First-principles data

Formula; Space group; Theory; Result
CuIn2BiSe2; I-4m2; DFT (LDA); "elastic constant C44 21.56 GPa; Poisson's ratio (Hill average) 0.357; longitudinal speed of sound in a polycrystal 3.432 km/s; transverse speed of sound in a polycrystal 1.619 km/s; elastic Debye temperature 179.6 K"
trigonal Nb₂SSeTe₂; P3m1, no. 156; rev-vdW-DF2; density of states within about 0.2 eV of the Fermi level 1.173 states/eV per atom